formula	symmetry	case	functional	electronic density of states near the Fermi level (within about 0.4 eV) [states/eV per atom]
Cd3S2Se	Immm	neutral Cd vacancy (site 1 of 2), 30-atom cell	PBEsol	0.442
ZrV₉Mo₂Si₄	#1	distant dopant pair	r2SCAN	1.002